F-covered monoclinic HfO2(-111), 18.3 F atoms/nm², reaction Hf* + 4 F* + 3 HCl(g) → Hf vacancy + HfFCl3(g) + 3 HF(g) at a top Hf atom (originally bonded to already come out onto the surface, 6.3 Å from its site, and has 6 F), rebuilt surface structure, A_cell = 1.31 nm² by HSE06-D3(BJ)//r2SCAN+rVV10 (remark: r2SCAN+rVV10 missed its lab check on which materials etch; the surface has many rebuilt forms, and lower ones may exist; the surface is metastable, as it has a lower form) → ΔE_overall per atom removed 3.02 eV
isolated system of one neutral nitrogen atom and one neutral cobalt atom, energetically lowest electronic state obtained by scalar-relativistic r2SCAN → HOMO energy at 0.125 Å -6.27 eV, HOMO energy at 0.15 Å -6.36 eV, HOMO energy at 0.2 Å -5.78 eV, HOMO energy at 0.25 Å -5.68 eV, HOMO energy at 0.3 Å -5.84 eV, HOMO energy at 0.35 Å -6.00 eV